Relaxed structures from a DFT study of AlCl4 adsorbed on Al-terminated NiAl(100)

They can include metastable forms and reference structures, such as a clean host or a free molecule. Learned potentials proposed many of the starting structures, and made any amorphous part.

A slab (Al49Cl4Ni36), relaxed in rev-vdW-DF2 with the first 48 atoms held:
89
Lattice="10.3862 0 0 -3.9947 9.5872 0 0 0 27.5" pbc="T T F"
Al 1.997 0.4 6
Al 5.992 1.198 6
Al -0.399 1.997 6
Al 3.595 2.796 6
Al 7.59 3.595 6
Al 1.198 4.394 6
Al 5.193 5.193 6
Al -1.198 5.992 6
Al 2.796 6.791 6
Al 6.791 7.59 6
Al 0.399 8.389 6
Al 4.394 9.188 6
Ni 0 0 7.44
Ni 3.995 0.799 7.44
Ni 7.989 1.598 7.44
Ni 1.598 2.397 7.44
Ni 5.593 3.196 7.44
Ni -0.799 3.995 7.44
Ni 3.196 4.794 7.44
Ni 7.19 5.593 7.44
Ni 0.799 6.392 7.44
Ni 4.794 7.19 7.44
Ni -1.598 7.989 7.44
Ni 2.397 8.788 7.44
Al 1.997 0.4 8.881
Al 5.992 1.198 8.881
Al -0.399 1.997 8.881
Al 3.595 2.796 8.881
Al 7.59 3.595 8.881
Al 1.198 4.394 8.881
Al 5.193 5.193 8.881
Al -1.198 5.992 8.881
Al 2.796 6.791 8.881
Al 6.791 7.59 8.881
Al 0.399 8.389 8.881
Al 4.394 9.188 8.881
Ni 0 0 10.321
Ni 3.995 0.799 10.321
Ni 7.989 1.598 10.321
Ni 1.598 2.397 10.321
Ni 5.593 3.196 10.321
Ni -0.799 3.995 10.321
Ni 3.196 4.794 10.321
Ni 7.19 5.593 10.321
Ni 0.799 6.392 10.321
Ni 4.794 7.19 10.321
Ni -1.598 7.989 10.321
Ni 2.397 8.788 10.321
Al -0.401 1.999 11.749
Al 1.997 0.384 11.773
Al 6.012 1.184 11.752
Al 3.581 2.806 11.755
Al 7.588 3.605 11.751
Al 1.204 4.396 11.782
Al 5.206 5.197 11.769
Al -1.194 5.999 11.769
Al 2.79 6.787 11.753
Al 6.777 7.602 11.784
Al 0.388 8.382 11.758
Al 4.401 9.184 11.757
Ni 4.024 0.823 13.183
Ni 8.025 1.604 13.241
Ni 1.565 2.382 13.242
Ni 5.571 3.152 13.192
Ni 2.402 8.743 13.238
Ni -0.005 0.061 13.28
Ni -0.791 3.996 13.258
Ni 3.211 4.829 13.267
Ni 7.239 5.634 13.283
Ni 0.812 6.388 13.281
Ni 4.724 7.176 13.255
Ni -1.631 7.948 13.319
Al 7.544 3.588 14.516
Al 0.393 8.428 14.542
Al 2.041 0.405 14.589
Al 6.014 1.175 14.589
Al 3.591 2.792 14.588
Al 5.227 5.166 14.576
Al 6.714 7.621 14.612
Al 4.384 9.192 14.56
Al -0.408 2.031 14.657
Al 1.263 4.375 14.651
Al -1.161 5.966 14.672
Al 2.78 6.792 14.701
Cl 2.755 6.965 16.884
Cl -0.57 2.175 16.968
Cl -1.214 5.797 17.006
Al 0.611 4.276 17.09
Cl 1.278 4.254 19.092

A slab (Al49Cl4Ni36), relaxed in rev-vdW-DF2 with the first 48 atoms held:
89
Lattice="10.3862 0 0 -3.9947 9.5872 0 0 0 27.5" pbc="T T F"
Al 1.997 0.4 6
Al 5.992 1.198 6
Al -0.399 1.997 6
Al 3.595 2.796 6
Al 7.59 3.595 6
Al 1.198 4.394 6
Al 5.193 5.193 6
Al -1.198 5.992 6
Al 2.796 6.791 6
Al 6.791 7.59 6
Al 0.399 8.389 6
Al 4.394 9.188 6
Ni 0 0 7.44
Ni 3.995 0.799 7.44
Ni 7.989 1.598 7.44
Ni 1.598 2.397 7.44
Ni 5.593 3.196 7.44
Ni -0.799 3.995 7.44
Ni 3.196 4.794 7.44
Ni 7.19 5.593 7.44
Ni 0.799 6.392 7.44
Ni 4.794 7.19 7.44
Ni -1.598 7.989 7.44
Ni 2.397 8.788 7.44
Al 1.997 0.4 8.881
Al 5.992 1.198 8.881
Al -0.399 1.997 8.881
Al 3.595 2.796 8.881
Al 7.59 3.595 8.881
Al 1.198 4.394 8.881
Al 5.193 5.193 8.881
Al -1.198 5.992 8.881
Al 2.796 6.791 8.881
Al 6.791 7.59 8.881
Al 0.399 8.389 8.881
Al 4.394 9.188 8.881
Ni 0 0 10.321
Ni 3.995 0.799 10.321
Ni 7.989 1.598 10.321
Ni 1.598 2.397 10.321
Ni 5.593 3.196 10.321
Ni -0.799 3.995 10.321
Ni 3.196 4.794 10.321
Ni 7.19 5.593 10.321
Ni 0.799 6.392 10.321
Ni 4.794 7.19 10.321
Ni -1.598 7.989 10.321
Ni 2.397 8.788 10.321
Al 2.008 0.417 11.746
Al -0.393 2.001 11.737
Al 7.588 3.587 11.75
Al 6.778 7.581 11.749
Al 5.989 1.177 11.775
Al 3.6 2.805 11.788
Al 1.204 4.41 11.759
Al 5.185 5.19 11.761
Al -1.191 6.005 11.765
Al 2.789 6.797 11.783
Al 0.41 8.395 11.784
Al 4.382 9.16 11.762
Ni 8.008 1.551 13.191
Ni 1.615 2.435 13.239
Ni -0.777 3.992 13.22
Ni 7.174 5.586 13.216
Ni -1.63 8.045 13.194
Ni -3.983 9.584 13.16
Ni 3.984 0.838 13.269
Ni 5.58 3.189 13.262
Ni 3.193 4.806 13.289
Ni 0.816 6.384 13.332
Ni 4.771 7.144 13.319
Ni 2.409 8.757 13.341
Al -0.398 1.96 14.534
Al 7.634 3.561 14.532
Al 1.974 0.433 14.593
Al 6.01 1.205 14.608
Al 1.147 4.365 14.629
Al 5.258 5.163 14.628
Al -1.247 6.021 14.564
Al 6.8 7.617 14.566
Al 0.345 8.409 14.595
Al 4.443 9.191 14.595
Al 2.794 6.775 14.693
Al 3.592 2.8 14.768
Cl 0.803 4.017 16.856
Cl 5.7 4.992 16.861
Cl 2.855 6.498 16.965
Al 3.345 4.062 17.058
Cl 3.431 3.595 19.125

A slab (Al49Cl4Ni36), relaxed in rev-vdW-DF2 with the first 48 atoms held:
89
Lattice="10.3862 0 0 -3.9947 9.5872 0 0 0 27.5" pbc="T T F"
Al 1.997 0.4 6
Al 5.992 1.198 6
Al -0.399 1.997 6
Al 3.595 2.796 6
Al 7.59 3.595 6
Al 1.198 4.394 6
Al 5.193 5.193 6
Al -1.198 5.992 6
Al 2.796 6.791 6
Al 6.791 7.59 6
Al 0.399 8.389 6
Al 4.394 9.188 6
Ni 0 0 7.44
Ni 3.995 0.799 7.44
Ni 7.989 1.598 7.44
Ni 1.598 2.397 7.44
Ni 5.593 3.196 7.44
Ni -0.799 3.995 7.44
Ni 3.196 4.794 7.44
Ni 7.19 5.593 7.44
Ni 0.799 6.392 7.44
Ni 4.794 7.19 7.44
Ni -1.598 7.989 7.44
Ni 2.397 8.788 7.44
Al 1.997 0.4 8.881
Al 5.992 1.198 8.881
Al -0.399 1.997 8.881
Al 3.595 2.796 8.881
Al 7.59 3.595 8.881
Al 1.198 4.394 8.881
Al 5.193 5.193 8.881
Al -1.198 5.992 8.881
Al 2.796 6.791 8.881
Al 6.791 7.59 8.881
Al 0.399 8.389 8.881
Al 4.394 9.188 8.881
Ni 0 0 10.321
Ni 3.995 0.799 10.321
Ni 7.989 1.598 10.321
Ni 1.598 2.397 10.321
Ni 5.593 3.196 10.321
Ni -0.799 3.995 10.321
Ni 3.196 4.794 10.321
Ni 7.19 5.593 10.321
Ni 0.799 6.392 10.321
Ni 4.794 7.19 10.321
Ni -1.598 7.989 10.321
Ni 2.397 8.788 10.321
Al 2.011 0.438 11.738
Al -0.369 2.024 11.738
Al 6.761 7.563 11.738
Al 4.381 9.15 11.738
Al 5.981 1.211 11.759
Al 3.592 2.848 11.825
Al 7.574 3.6 11.759
Al 1.247 4.411 11.825
Al 5.144 5.176 11.825
Al -1.182 5.987 11.759
Al 2.8 6.739 11.825
Al 0.41 8.376 11.759
Ni 0 0 13.092
Ni 8.032 1.569 13.112
Ni -1.641 8.018 13.112
Ni 3.998 0.794 13.225
Ni -0.805 3.996 13.224
Ni 7.196 5.592 13.224
Ni 2.394 8.794 13.224
Ni 1.626 2.439 13.344
Ni 4.766 7.148 13.344
Ni 5.576 3.207 13.366
Ni 0.816 6.38 13.366
Ni 3.196 4.794 13.989
Al 1.938 0.355 14.561
Al 6.081 1.159 14.579
Al -0.417 1.925 14.561
Al 7.66 3.528 14.578
Al -1.269 6.059 14.579
Al 6.809 7.662 14.561
Al 0.31 8.428 14.578
Al 4.454 9.232 14.561
Al 3.641 2.595 14.717
Al 0.995 4.359 14.717
Al 5.397 5.229 14.717
Al 2.751 6.993 14.717
Al 3.196 4.794 16.454
Cl 3.643 2.553 17.066
Cl 0.955 4.345 17.066
Cl 5.436 5.242 17.067
Cl 2.748 7.035 17.066

A slab (Al49Cl4Ni36), relaxed in rev-vdW-DF2 with the first 48 atoms held:
89
Lattice="10.3862 0 0 -3.9947 9.5872 0 0 0 27.5" pbc="T T F"
Al 1.997 0.4 6
Al 5.992 1.198 6
Al -0.399 1.997 6
Al 3.595 2.796 6
Al 7.59 3.595 6
Al 1.198 4.394 6
Al 5.193 5.193 6
Al -1.198 5.992 6
Al 2.796 6.791 6
Al 6.791 7.59 6
Al 0.399 8.389 6
Al 4.394 9.188 6
Ni 0 0 7.44
Ni 3.995 0.799 7.44
Ni 7.989 1.598 7.44
Ni 1.598 2.397 7.44
Ni 5.593 3.196 7.44
Ni -0.799 3.995 7.44
Ni 3.196 4.794 7.44
Ni 7.19 5.593 7.44
Ni 0.799 6.392 7.44
Ni 4.794 7.19 7.44
Ni -1.598 7.989 7.44
Ni 2.397 8.788 7.44
Al 1.997 0.4 8.881
Al 5.992 1.198 8.881
Al -0.399 1.997 8.881
Al 3.595 2.796 8.881
Al 7.59 3.595 8.881
Al 1.198 4.394 8.881
Al 5.193 5.193 8.881
Al -1.198 5.992 8.881
Al 2.796 6.791 8.881
Al 6.791 7.59 8.881
Al 0.399 8.389 8.881
Al 4.394 9.188 8.881
Ni 0 0 10.321
Ni 3.995 0.799 10.321
Ni 7.989 1.598 10.321
Ni 1.598 2.397 10.321
Ni 5.593 3.196 10.321
Ni -0.799 3.995 10.321
Ni 3.196 4.794 10.321
Ni 7.19 5.593 10.321
Ni 0.799 6.392 10.321
Ni 4.794 7.19 10.321
Ni -1.598 7.989 10.321
Ni 2.397 8.788 10.321
Al 2.003 0.386 11.763
Al 6.008 1.19 11.764
Al -0.388 2.009 11.756
Al 3.58 2.807 11.752
Al 7.573 3.598 11.761
Al 1.198 4.393 11.768
Al 5.211 5.195 11.764
Al -1.189 5.981 11.752
Al 2.792 6.777 11.753
Al 6.775 7.599 11.773
Al 0.391 8.408 11.755
Al 4.395 9.186 11.757
Ni -0.015 0.061 13.248
Ni 4.008 0.886 13.245
Ni 8.056 1.608 13.241
Ni 5.525 3.162 13.243
Ni 1.609 2.36 13.287
Ni -0.84 3.978 13.273
Ni 3.239 4.791 13.275
Ni 7.251 5.641 13.269
Ni 0.787 6.442 13.252
Ni 4.733 7.18 13.265
Ni -1.612 7.909 13.256
Ni 2.413 8.723 13.251
Al 7.521 3.582 14.549
Al 1.201 4.38 14.511
Al 0.379 8.47 14.531
Al 2.014 0.336 14.552
Al 6.049 1.17 14.567
Al 5.257 5.199 14.558
Al 6.738 7.637 14.592
Al 4.393 9.194 14.559
Al -0.38 2.024 14.702
Al 3.576 2.809 14.706
Al -1.16 5.967 14.668
Al 2.765 6.752 14.665
Cl -0.528 1.975 16.9
Cl 3.734 2.814 16.901
Al 1.093 4.923 17.036
Cl -1.083 6.138 16.979
Cl 2.625 6.884 16.98
